## WNi₃Rh₂ in Cmmm
r²SCAN results
net spin moment: 0.06 μ_B/atom

## CaHfO₃ in P4/mbm
r²SCAN results
hafnium 5d occupation number per atom: 1.8
occupied Hf 5d band centre relative to the VBM: -3.06 eV
oxygen 2p occupation number per atom: 5.1
occupied O 2p band centre relative to the VBM: -1.95 eV

## CaBePu₂N₄ in Cmcm
r²SCAN results
absolute value of the nuclear quadrupole coupling constant of beryllium: 0.924 MHz
max. NQR freq. (Be): 0.473 MHz

## LaSc₂Mg in P4mm
r²SCAN results
average Bader volume of La: 34.0 Å³
average Bader volume of Sc: 22.9 Å³
average Bader volume of Mg: 27.6 Å³

## rock salt MnO
r2SCAN+U results
VB1–VB2 splitting in the spin channel of the VBM: 0.00 eV

## C18H28N2O2 in P-1
r2SCAN+rVV10 shifted to the HSE06 gap results
photon energy hν at the 1 per micron onset of direct absorption: 4.42 eV
calculated absorption onset energy minus bandgap: 0.18 eV
photon energy hν at the 10 per micron onset of direct absorption: 4.44 eV
linear absorption coefficient (direct transitions, 589 nm): 0.00 per μm
ideal solar cell efficiency η (thickness L = 0.5 μm, direct absorption): 0.0 %

## Au₃NbTe₄ in P-43m
HSE results
calculated smallest direct gap: 1.77 eV
bandgap calculated with spin–orbit coupling (SOC): 1.46 eV
calculated Eg^dir (with SOC): 1.75 eV

## Li3Ce2ThSe6 in C2/m
r²SCAN results
atomic volume: 25.1 Å³/atom